Simulation summary

crystal	method	remark	Cahill-Pohl minimum thermal conductivity at 300 K [W/(m K)]	Cahill-Pohl minimum thermal conductivity at high temperature [W/(m K)]	longitudinal speed of sound [km/s]	transverse speed of sound [km/s]
amorphous Ti66Hf19Y15 oxide	r2SCAN+rVV10	a learned potential made the glass	1.1	1.3	5.98	3.07
50La2O3·50Nb2O5 glass	r2SCAN+rVV10	a learned potential made the glass	0.76	0.82	4.43	2.24
41.4ZrO2·14.9La2O3·29.9SiO2·13.8TiO2 glass	r2SCAN+rVV10	a learned potential made the glass	0.95	1.1	5.38	2.79
amorphous Bi59Nb41 oxide	r2SCAN+rVV10	a learned potential made the glass	0.61	0.64	3.38	1.86
Sn15Ge20As30Te35 glass	r2SCAN+rVV10	a learned potential made the glass; its conductivities tend to be high	0.31	0.32	2.62	1.44
In12Ge11Te77 glass	r2SCAN+rVV10	a learned potential made the glass; its conductivities tend to be high	0.25	0.25	2.31	1.23
35.1Al2O3·64.9SiO2 glass	r2SCAN+rVV10	a learned potential made the glass	1.2	1.4	6.55	3.76
Ge35Sb25S40 glass	r2SCAN+rVV10	a learned potential made the glass; its conductivities tend to be high	0.39	0.40	3.01	1.71